Computed values

Ag on Zr's site in amorphous ZrB2, mean over sites by DFT (r2SCAN) (remark: not checked against measurements; a learned potential made the glass; some hops end in hardly any well; sites were chosen for an easy hop of the host's atom) => vacancy-mediated migration barrier into an adjacent Zr vacancy 0.36 eV